crystal & space group & system & functional & Seebeck coefficient at 300 K and a carrier concentration of 1e+18 cm⁻³ [uV/K] & Seebeck coefficient at 300 K and a carrier concentration of 1e+19 cm⁻³ [uV/K] & Seebeck coefficient at 300 K and a carrier concentration of 1e+20 cm⁻³ [uV/K] & Seebeck coefficient at 300 K and a carrier concentration of 1e+21 cm⁻³ [uV/K] \\
\hline
AgAu$_{3}$S$_{2}$ & R$\bar{3}$m, No. 166 & n-type conduction & HSE06 with spin–orbit coupling & -342 & -169 & -70 & -52 \\